compound; space group; system; theory; density of states within about 0.2 eV of the Fermi energy [states/eV per atom]; energy difference ΔE with respect to the unstrained lattice [meV atom⁻¹]; average in-plane stress (tensile positive) [GPa]
RhPd5; P4/mmm; (100) plane strained biaxially by -2%; r2SCAN meta-GGA; 1.835; 9.815; -5.260